{"compound": "α-cristobalite SiO2(101) with 4.9 single silanols per nm²", "system": "etch step (*O)3SnF + HF(g) → (*O)2SnF2···*OH (HF adding across the Sn-O back bond; Sn in place of the reacting Si atom), 1.63 nm² cell", "method": "HSE06-D3(BJ)//r2SCAN+rVV10 with a ωB97M-V cluster correction", "remark": "r2SCAN+rVV10 missed its lab check on barriers", "transition state energy ETS referenced to the free reactants [eV]": -0.20, "reverse barrier [eV]": 0.58}
{"compound": "bare Ru(0001) slab", "system": "reaction HfCp(NMe2)3 → C11H22HfN3* + H* (by C-H scission; HfCp(NMe2)3 = (cyclopentadienyl)tris(dimethylamido)hafnium) at a full inhibitor layer of 1,3-dimethylimidazol-2-ylidene (bound by IMe → C5H7N2* + ½ H2; 3.8 per nm²), less one molecule per cell,, 1.57 nm² supercell", "method": "rev-vdW-DF2//r2SCAN+rVV10", "remark": "not checked against measurements", "ΔETS (vs. separated reactants) [eV]": 0.63, "transition-state energy relative to the adsorbed state [eV]": 1.58, "change in transition-state energy on inhibition, inhibited minus uninhibited, most favourable site on each surface [eV]": 2.96}
{"compound": "amorphous Si3N4 surface with 4.3 NH2 nm⁻² and 4.3 NH nm⁻²", "system": "reaction [C5H7O2]* + RuCpEt(CO)2 → [C5H7O2]Ru(C5H5)Et(CO)* + CO (RuCpEt(CO)2 = dicarbonyl(cyclopentadienyl)(ethyl)ruthenium) at a full inhibitor layer of acetylacetone (enol) (bound by Hacac + NH2* → C5H7O2* + NH3; 3.4 per nm²), 1.16 nm² supercell", "method": "r2SCAN+rVV10", "remark": "not checked against measurements; an unconfirmed saddle; its edge-sharing tetrahedra may be unusually reactive; one patch of a glass that a learned potential made; the slab has a lower form", "ΔETS (vs. separated reactants) [eV]": 1.58, "transition-state energy relative to the adsorbed state [eV]": 2.25}
{"compound": "bare W(110) slab", "system": "reaction MoCl5 → MoCl4* + Cl* at a full inhibitor layer of iodoethane (bound by EtI → C2H4* + I* + ½ H2; 2.7 per nm²), less one molecule per cell,, 1.48 nm² supercell", "method": "r2SCAN+rVV10", "remark": "not checked against measurements; an unconfirmed saddle; the inhibitors move aside, over an unknown barrier; the reference layer relaxed to a lower form", "ΔETS (vs. separated reactants) [eV]": -5.57, "transition-state energy relative to the adsorbed state [eV]": 0.29, "change in transition-state energy on inhibition, inhibited minus uninhibited, most favourable site on each surface [eV]": 1.19}